DFT results

one N2 molecule on free-standing monolayer h-BN with a divacancy, chemisorbed / r²SCAN+rVV10 (remark: bonds of the sheet break open; one such state, which may not be the lowest) / centre-of-mass height above the mid-plane of the sheet: 0.25 Å / lateral distance of the center of mass from the defect center: 0.03 Å / tilt of the molecule's axis away from the membrane normal: 71 deg / net molecular charge (Bader): -1.50 e / minimum molecule–sheet distance d(N_mol–B_sheet): 1.45 Å / shortest N···N contact distance, guest molecule to sheet: 1.48 Å